r²SCAN+rVV10 predicts that the reaction La-O + CH3OH → La-OCH3 + H-O of one molecule with one La-O bond in amorphous La2Si2O7 (at one 2.74 Å bond picked as typical, with the attacked La bonded to 7 O, and the leaving O to 4 La at angles of 94°, 105° and 133° to the bond) (remark: barely checked against measurements; a learned potential made the glass; other bonds change too; probably about 0.2 eV too low, to judge by coupled cluster on molecules; the search is unsure in glasses with a metal) has a transition-state energy (relative to the free gas and the empty glass) of 1.64 eV and an activation barrier (from the molecule's lowest state beside the bond) of 0.22 eV. r²SCAN+rVV10 predicts that an unsupported 6-cation-layer ZrO2 (-111) slab cleaved from the monoclinic P21/c phase (bare slab, 1 Ta substituting Zr plus 1 N substituting O per 44 Å², dopants in the outermost cation plane) (remark: this method missed its lab check) has a segregation energy from the film's middle (negative if favorable) of -0.388 eV per Ta.